Relaxed structures from a DFT study of these cases, among others:
- the reaction 1/2 H2(g) → H(surface) on initially bare Al(110), after adsorbing 1.1 H per nm²
- the reaction H(g) → H(surface) on initially bare Al(110), after adsorbing 1.1 H per nm²
- the removal of one surface atom as AlH(g) on initially bare Al(110), after adsorbing 1.1 H per nm²
- the removal of one surface atom as Al(g) on bare Al(110)
- the reaction 1/2 H2(g) → H(surface) on initially bare Al(110), after adsorbing 2.2 H per nm²
- the reaction H(g) → H(surface) on initially bare Al(110), after adsorbing 2.2 H per nm²
- the removal of one surface atom as AlH(g) on initially bare Al(110), after adsorbing 2.2 H per nm²
- the reaction 1/2 H2(g) → H(surface) on initially bare Al(110), after adsorbing 4.4 H per nm²

They can include metastable forms and reference structures, such as a clean host or a free molecule. Learned potentials proposed many of the starting structures, and made any amorphous part.

The surface at one coverage (Al64H), relaxed in r2SCAN+rVV10 with the first 24 atoms held:
65
Lattice="11.281 0 0 0 7.9769 0 0 0 29" pbc="T T F"
Al 1.41 1.994 2
Al 4.23 1.994 2
Al 7.051 1.994 2
Al 9.871 1.994 2
Al 1.41 5.983 2
Al 4.23 5.983 2
Al 7.051 5.983 2
Al 9.871 5.983 2
Al 0 0 3.41
Al 2.82 0 3.41
Al 5.641 0 3.41
Al 8.461 0 3.41
Al 0 3.988 3.41
Al 2.82 3.988 3.41
Al 5.641 3.988 3.41
Al 8.461 3.988 3.41
Al 1.41 1.994 4.82
Al 4.23 1.994 4.82
Al 7.051 1.994 4.82
Al 9.871 1.994 4.82
Al 1.41 5.983 4.82
Al 4.23 5.983 4.82
Al 7.051 5.983 4.82
Al 9.871 5.983 4.82
Al 2.82 0 6.213
Al 5.648 0 6.224
Al 8.461 0 6.244
Al 11.273 0 6.224
Al 2.82 3.989 6.218
Al 5.643 3.989 6.223
Al 8.461 3.989 6.229
Al 11.279 3.989 6.223
Al 1.408 1.998 7.625
Al 4.232 1.998 7.625
Al 7.057 2.005 7.647
Al 9.865 2.005 7.646
Al 1.408 5.979 7.625
Al 4.232 5.979 7.626
Al 7.057 5.972 7.647
Al 9.865 5.972 7.647
Al 0.013 0 9.01
Al 2.82 0 8.999
Al 5.627 0 9.01
Al 2.82 3.988 9.007
Al 5.651 3.988 9.033
Al 11.27 3.988 9.033
Al 8.461 0 9.053
Al 8.461 3.988 9.062
Al 1.421 2.004 10.45
Al 4.219 2.004 10.45
Al 7.047 1.97 10.533
Al 9.875 1.97 10.533
Al 1.421 5.973 10.45
Al 4.219 5.973 10.45
Al 7.047 6.006 10.533
Al 9.875 6.006 10.533
Al 0.08 0 11.766
Al 2.82 0 11.771
Al 5.561 0 11.766
Al 0.012 3.988 11.804
Al 2.82 3.988 11.797
Al 5.628 3.988 11.804
Al 8.461 3.989 11.817
Al 8.461 0 11.966
H 8.462 0 13.563

The surface at one coverage (Al64H2), relaxed in r2SCAN+rVV10 with the first 24 atoms held:
66
Lattice="11.281 0 0 0 7.9769 0 0 0 29" pbc="T T F"
Al 1.41 1.994 2
Al 4.23 1.994 2
Al 7.051 1.994 2
Al 9.871 1.994 2
Al 1.41 5.983 2
Al 4.23 5.983 2
Al 7.051 5.983 2
Al 9.871 5.983 2
Al 0 0 3.41
Al 2.82 0 3.41
Al 5.641 0 3.41
Al 8.461 0 3.41
Al 0 3.988 3.41
Al 2.82 3.988 3.41
Al 5.641 3.988 3.41
Al 8.461 3.988 3.41
Al 1.41 1.994 4.82
Al 4.23 1.994 4.82
Al 7.051 1.994 4.82
Al 9.871 1.994 4.82
Al 1.41 5.983 4.82
Al 4.23 5.983 4.82
Al 7.051 5.983 4.82
Al 9.871 5.983 4.82
Al 2.821 0 6.214
Al 5.64 0 6.214
Al 8.462 0 6.222
Al 11.279 0 6.222
Al -0.001 3.988 6.24
Al 2.819 3.988 6.209
Al 5.641 3.988 6.209
Al 8.462 3.988 6.24
Al 1.406 1.976 7.63
Al 4.23 1.987 7.618
Al 7.054 1.976 7.63
Al 1.406 6 7.631
Al 4.23 5.989 7.618
Al 7.054 6 7.631
Al 9.871 1.971 7.651
Al 9.871 6.006 7.651
Al 2.815 0 9.013
Al 5.646 0 9.013
Al 0.014 3.988 9.024
Al 2.83 3.988 8.981
Al 5.63 3.988 8.981
Al 8.447 3.988 9.024
Al 8.468 0 9.053
Al 11.274 0 9.053
Al 4.23 1.975 10.426
Al 4.23 6.001 10.426
Al 1.425 1.998 10.492
Al 7.036 1.998 10.493
Al 9.871 2.038 10.533
Al 9.871 5.939 10.534
Al 1.425 5.978 10.493
Al 7.036 5.978 10.493
Al 2.887 3.988 11.723
Al 5.574 3.988 11.723
Al 0.001 0 11.802
Al 2.831 -0.001 11.798
Al 5.629 -0.001 11.798
Al 8.46 0 11.802
Al 0.109 3.988 11.911
Al 8.352 3.988 11.912
H 8.511 3.991 13.496
H 11.231 3.991 13.496

The surface at one coverage (Al64H4), relaxed in r2SCAN+rVV10 with the first 24 atoms held:
68
Lattice="11.281 0 0 0 7.9769 0 0 0 29" pbc="T T F"
Al 1.41 1.994 2
Al 4.23 1.994 2
Al 7.051 1.994 2
Al 9.871 1.994 2
Al 1.41 5.983 2
Al 4.23 5.983 2
Al 7.051 5.983 2
Al 9.871 5.983 2
Al 0 0 3.41
Al 2.82 0 3.41
Al 5.641 0 3.41
Al 8.461 0 3.41
Al 0 3.988 3.41
Al 2.82 3.988 3.41
Al 5.641 3.988 3.41
Al 8.461 3.988 3.41
Al 1.41 1.994 4.82
Al 4.23 1.994 4.82
Al 7.051 1.994 4.82
Al 9.871 1.994 4.82
Al 1.41 5.983 4.82
Al 4.23 5.983 4.82
Al 7.051 5.983 4.82
Al 9.871 5.983 4.82
Al 2.824 0.005 6.23
Al 5.644 0.001 6.229
Al 8.459 0.004 6.196
Al 11.276 0.003 6.213
Al 2.819 3.989 6.213
Al 5.648 3.991 6.204
Al 8.463 3.987 6.23
Al 11.269 3.99 6.197
Al 1.406 1.998 7.61
Al 4.235 1.999 7.624
Al 7.05 1.997 7.632
Al 9.87 1.989 7.62
Al 1.405 5.987 7.605
Al 4.241 5.976 7.642
Al 7.052 5.98 7.632
Al 9.866 5.993 7.619
Al 2.831 4.008 9.005
Al 5.635 4 9.036
Al 11.278 4.009 8.98
Al 2.804 7.963 9.011
Al 5.668 7.958 9.037
Al 8.464 7.972 8.994
Al 11.257 7.969 9.016
Al 8.463 4.002 9.059
Al 1.377 2.012 10.407
Al 4.224 1.975 10.464
Al 7.12 2.034 10.477
Al 9.862 2.047 10.472
Al 9.86 5.943 10.492
Al 1.404 5.98 10.491
Al 7.083 5.946 10.552
Al 4.196 6.026 10.668
Al 11.275 3.995 11.748
Al 5.773 0.041 11.815
Al 8.521 0.009 11.764
Al 11.246 0.016 11.767
Al 2.701 0.082 11.845
Al 2.76 3.933 11.839
Al 5.647 3.95 11.76
H 5.403 0.56 13.349
H 3.05 0.718 13.418
Al 4.247 2.015 13.351
H 2.869 3.215 13.36
H 4.717 2.421 14.811

The surface at one coverage (Al64H6), relaxed in r2SCAN+rVV10 with the first 24 atoms held:
70
Lattice="11.281 0 0 0 7.9769 0 0 0 29" pbc="T T F"
Al 1.41 1.994 2
Al 4.23 1.994 2
Al 7.051 1.994 2
Al 9.871 1.994 2
Al 1.41 5.983 2
Al 4.23 5.983 2
Al 7.051 5.983 2
Al 9.871 5.983 2
Al 0 0 3.41
Al 2.82 0 3.41
Al 5.641 0 3.41
Al 8.461 0 3.41
Al 0 3.988 3.41
Al 2.82 3.988 3.41
Al 5.641 3.988 3.41
Al 8.461 3.988 3.41
Al 1.41 1.994 4.82
Al 4.23 1.994 4.82
Al 7.051 1.994 4.82
Al 9.871 1.994 4.82
Al 1.41 5.983 4.82
Al 4.23 5.983 4.82
Al 7.051 5.983 4.82
Al 9.871 5.983 4.82
Al 2.817 0.007 6.227
Al 5.641 0.01 6.216
Al 8.464 0.008 6.189
Al 11.273 0.007 6.216
Al 2.817 3.989 6.214
Al 5.648 3.989 6.209
Al 8.468 3.991 6.227
Al 11.273 3.99 6.2
Al 1.402 1.995 7.612
Al 4.237 2 7.633
Al 7.046 2.015 7.62
Al 9.861 1.998 7.628
Al 1.397 5.99 7.609
Al 4.234 5.998 7.625
Al 7.052 6.006 7.614
Al 9.862 5.995 7.623
Al 2.811 4.019 8.991
Al 5.649 4.049 9.03
Al 11.278 4.013 8.989
Al 2.802 7.96 9.011
Al 5.657 7.963 9.016
Al 8.455 7.973 8.984
Al 11.238 7.972 9.018
Al 8.449 4.024 9.059
Al 1.339 1.997 10.404
Al 4.17 1.965 10.446
Al 7.087 2.022 10.412
Al 9.833 2.06 10.474
Al 1.397 5.989 10.504
Al 9.848 5.953 10.492
Al 7.058 5.945 10.619
Al 4.183 6.01 10.697
Al 8.482 0.039 11.752
Al 11.208 0.019 11.767
Al 2.689 0.09 11.844
Al 5.703 0.126 11.812
Al 2.725 3.892 11.82
Al 5.598 3.885 11.797
Al 11.269 3.991 11.758
H 6.934 4.943 12.098
H 2.993 0.697 13.402
H 5.416 0.714 13.376
H 5.456 3.245 13.357
H 2.99 3.28 13.391
Al 4.2 1.996 13.637
H 4.225 2.009 15.222

The surface at one coverage (Al64H8), relaxed in r2SCAN+rVV10 with the first 24 atoms held:
72
Lattice="11.281 0 0 0 7.9769 0 0 0 29" pbc="T T F"
Al 1.41 1.994 2
Al 4.23 1.994 2
Al 7.051 1.994 2
Al 9.871 1.994 2
Al 1.41 5.983 2
Al 4.23 5.983 2
Al 7.051 5.983 2
Al 9.871 5.983 2
Al 0 0 3.41
Al 2.82 0 3.41
Al 5.641 0 3.41
Al 8.461 0 3.41
Al 0 3.988 3.41
Al 2.82 3.988 3.41
Al 5.641 3.988 3.41
Al 8.461 3.988 3.41
Al 1.41 1.994 4.82
Al 4.23 1.994 4.82
Al 7.051 1.994 4.82
Al 9.871 1.994 4.82
Al 1.41 5.983 4.82
Al 4.23 5.983 4.82
Al 7.051 5.983 4.82
Al 9.871 5.983 4.82
Al 2.821 0.001 6.208
Al 5.637 0.002 6.23
Al 8.462 0 6.209
Al -0.001 3.992 6.218
Al 2.823 3.991 6.215
Al 5.636 3.994 6.189
Al 8.457 3.996 6.211
Al 11.278 7.976 6.223
Al 1.415 2 7.622
Al 4.232 2.006 7.624
Al 7.05 2.004 7.624
Al 9.859 2.004 7.617
Al 1.418 5.975 7.613
Al 4.234 5.965 7.621
Al 7.055 6.012 7.617
Al 9.86 6.008 7.637
Al 2.844 0.011 9.001
Al 11.254 0.031 9.027
Al 0.02 3.986 8.981
Al 2.83 3.965 9.016
Al 5.647 3.969 8.975
Al 8.419 3.997 8.98
Al 5.644 0.024 9.074
Al 8.455 0.056 9.074
Al 4.242 1.986 10.44
Al 9.899 5.937 10.433
Al 1.479 5.957 10.419
Al 4.25 5.976 10.403
Al 6.977 5.98 10.407
Al 7.029 1.941 10.631
Al 1.387 1.966 10.556
Al 9.867 2.102 10.559
Al 2.874 3.974 11.762
Al 5.593 4.001 11.757
Al 0.111 4.058 11.815
Al 8.352 4.103 11.797
Al 0.041 7.817 11.805
Al 8.405 7.767 11.847
Al 2.809 7.946 11.794
H 9.823 0.878 12.148
H 7.22 0.988 12.16
H 3.37 7.922 13.287
H 8.681 4.626 13.374
H 11.089 4.634 13.379
H 8.582 7.097 13.391
H 11.101 7.193 13.376
Al 9.882 5.913 13.655
H 9.891 5.904 15.238

The surface at one coverage (Al64H12), relaxed in r2SCAN+rVV10 with the first 24 atoms held:
76
Lattice="11.281 0 0 0 7.9769 0 0 0 29" pbc="T T F"
Al 1.41 1.994 2
Al 4.23 1.994 2
Al 7.051 1.994 2
Al 9.871 1.994 2
Al 1.41 5.983 2
Al 4.23 5.983 2
Al 7.051 5.983 2
Al 9.871 5.983 2
Al 0 0 3.41
Al 2.82 0 3.41
Al 5.641 0 3.41
Al 8.461 0 3.41
Al 0 3.988 3.41
Al 2.82 3.988 3.41
Al 5.641 3.988 3.41
Al 8.461 3.988 3.41
Al 1.41 1.994 4.82
Al 4.23 1.994 4.82
Al 7.051 1.994 4.82
Al 9.871 1.994 4.82
Al 1.41 5.983 4.82
Al 4.23 5.983 4.82
Al 7.051 5.983 4.82
Al 9.871 5.983 4.82
Al 0 0.006 6.193
Al 2.819 0.01 6.2
Al 5.64 0.006 6.193
Al 8.459 0.01 6.2
Al 0 4 6.221
Al 2.816 3.999 6.202
Al 5.64 4 6.221
Al 8.457 3.999 6.202
Al 1.412 2.032 7.61
Al 4.225 2.033 7.601
Al 7.052 2.032 7.61
Al 9.866 2.033 7.601
Al 1.413 5.991 7.619
Al 4.229 5.988 7.609
Al 7.053 5.991 7.619
Al 9.87 5.988 7.609
Al -0.001 0.014 8.948
Al 5.64 0.014 8.948
Al 2.811 0.027 8.961
Al 8.451 0.027 8.961
Al 0.01 4.028 9.079
Al 2.81 4.034 9.066
Al 5.65 4.028 9.079
Al 8.451 4.034 9.066
Al 4.242 1.987 10.37
Al 9.883 1.987 10.37
Al 1.353 2.01 10.474
Al 6.993 2.01 10.474
Al 4.267 5.946 10.567
Al 9.908 5.945 10.567
Al 1.418 5.986 10.611
Al 7.058 5.986 10.611
Al 5.583 0.022 11.732
Al 11.224 0.022 11.732
Al 2.868 0.076 11.727
Al 8.508 0.076 11.727
Al 2.86 3.874 11.862
Al 8.501 3.874 11.862
H 1.599 5.014 12.112
H 4.142 4.979 12.089
H 7.24 5.014 12.112
H 9.782 4.979 12.089
Al 1.383 1.91 13.231
Al 7.023 1.909 13.231
H 0.259 0.435 13.32
H 5.899 0.435 13.321
H 2.801 3.075 13.335
H 8.442 3.075 13.335
H 2.598 0.688 13.381
H 8.238 0.687 13.381
H 0.551 2.651 14.356
H 6.192 2.65 14.357

The surface at one coverage (Al64H16), relaxed in r2SCAN+rVV10 with the first 24 atoms held:
80
Lattice="11.281 0 0 0 7.9769 0 0 0 29" pbc="T T F"
Al 1.41 1.994 2
Al 4.23 1.994 2
Al 7.051 1.994 2
Al 9.871 1.994 2
Al 1.41 5.983 2
Al 4.23 5.983 2
Al 7.051 5.983 2
Al 9.871 5.983 2
Al 0 0 3.41
Al 2.82 0 3.41
Al 5.641 0 3.41
Al 8.461 0 3.41
Al 0 3.988 3.41
Al 2.82 3.988 3.41
Al 5.641 3.988 3.41
Al 8.461 3.988 3.41
Al 1.41 1.994 4.82
Al 4.23 1.994 4.82
Al 7.051 1.994 4.82
Al 9.871 1.994 4.82
Al 1.41 5.983 4.82
Al 4.23 5.983 4.82
Al 7.051 5.983 4.82
Al 9.871 5.983 4.82
Al 5.637 0.001 6.215
Al 11.279 0.004 6.201
Al 2.812 3.991 6.225
Al 5.638 3.984 6.201
Al 8.452 3.99 6.216
Al 11.278 3.987 6.214
Al 2.812 7.975 6.216
Al 8.452 7.974 6.225
Al 1.423 2.006 7.606
Al 4.216 1.994 7.602
Al 7.063 1.981 7.606
Al 9.856 1.992 7.602
Al 1.404 5.984 7.571
Al 4.213 5.984 7.592
Al 7.044 5.982 7.571
Al 9.854 5.983 7.592
Al 11.236 0.04 9.038
Al 5.595 3.948 9.034
Al 2.806 0.031 9.113
Al 5.603 0.039 9.08
Al 11.243 3.949 9.076
Al 8.448 3.958 9.107
Al 2.823 4.002 9.153
Al 8.463 7.963 9.157
Al 6.889 5.945 10.248
Al 1.248 6.015 10.247
Al 1.534 2.012 10.489
Al 4.359 2.007 10.502
Al 7.175 1.981 10.487
Al 10 1.986 10.502
Al 9.775 5.944 10.464
Al 4.134 6.02 10.464
H 9.469 5.635 12.118
H 3.828 6.333 12.117
Al 7.318 7.578 12.243
Al 1.678 4.4 12.254
Al 7.827 4.826 12.415
Al 2.187 7.151 12.407
Al 0.388 1.848 12.898
Al 3.187 2.007 12.898
Al 8.828 1.988 12.898
Al 6.029 2.147 12.898
H 0.728 0.084 12.958
H 6.369 3.91 12.962
H 6.055 0.302 13.132
H 8.664 0.253 13.056
H 0.414 3.693 13.138
H 3.023 3.743 13.06
H 3.168 0.276 13.248
H 8.808 3.718 13.25
H 1.925 5.799 13.445
H 7.566 6.178 13.445
H 10.278 1.842 13.972
H 1.786 1.941 13.975
H 7.426 2.052 13.975
H 4.637 2.153 13.972

The surface at one coverage (Al64H24), relaxed in r2SCAN+rVV10 with the first 24 atoms held:
88
Lattice="11.281 0 0 0 7.9769 0 0 0 29" pbc="T T F"
Al 1.41 1.994 2
Al 4.23 1.994 2
Al 7.051 1.994 2
Al 9.871 1.994 2
Al 1.41 5.983 2
Al 4.23 5.983 2
Al 7.051 5.983 2
Al 9.871 5.983 2
Al 0 0 3.41
Al 2.82 0 3.41
Al 5.641 0 3.41
Al 8.461 0 3.41
Al 0 3.988 3.41
Al 2.82 3.988 3.41
Al 5.641 3.988 3.41
Al 8.461 3.988 3.41
Al 1.41 1.994 4.82
Al 4.23 1.994 4.82
Al 7.051 1.994 4.82
Al 9.871 1.994 4.82
Al 1.41 5.983 4.82
Al 4.23 5.983 4.82
Al 7.051 5.983 4.82
Al 9.871 5.983 4.82
Al 2.824 0.002 6.222
Al 8.464 0.002 6.222
Al -0.001 3.988 6.201
Al 2.824 3.987 6.218
Al 5.64 3.988 6.201
Al 8.465 3.987 6.218
Al 0 7.976 6.209
Al 5.64 7.976 6.209
Al 1.41 1.973 7.572
Al 4.226 1.973 7.605
Al 7.05 1.973 7.572
Al 9.866 1.973 7.605
Al 1.428 5.999 7.571
Al 4.243 6.005 7.564
Al 7.068 5.999 7.571
Al 9.884 6.005 7.564
Al 0.02 3.981 9.03
Al 5.66 3.981 9.03
Al 2.843 3.974 9.053
Al 8.484 3.974 9.053
Al 0.023 0.015 9.16
Al 2.823 0.01 9.185
Al 5.664 0.015 9.16
Al 8.464 0.01 9.185
Al 4.289 5.936 10.324
Al 9.93 5.936 10.324
Al 1.413 2.072 10.41
Al 7.054 2.072 10.41
Al 1.453 5.92 10.371
Al 7.094 5.92 10.371
Al 4.259 2.034 10.473
Al 9.9 2.034 10.473
H 1.46 2.559 12.075
H 7.101 2.559 12.075
H 1.717 5.609 12.127
H 4.236 5.605 12.055
H 7.357 5.609 12.127
H 9.877 5.606 12.055
Al 3.06 2.31 12.763
Al 8.7 2.31 12.763
H 3.067 7.526 13.114
H 8.708 7.527 13.114
Al 3.027 5.652 13.213
Al 8.667 5.653 13.213
H 0.325 7.656 13.219
H 5.965 7.656 13.219
H 3.071 3.906 13.539
H 8.711 3.907 13.538
H 4.34 1.469 13.942
H 9.98 1.468 13.942
H 1.972 1.495 13.956
H 7.612 1.495 13.956
Al 1.69 7.828 14.335
Al 4.577 7.825 14.327
Al 7.331 7.828 14.335
Al 10.218 7.826 14.327
H 4.33 6.118 14.385
H 9.97 6.118 14.384
H 1.901 6.107 14.482
H 7.541 6.107 14.482
H 3.119 7.935 15.361
H 8.759 7.935 15.361
H 0.315 7.968 15.465
H 5.955 7.969 15.465
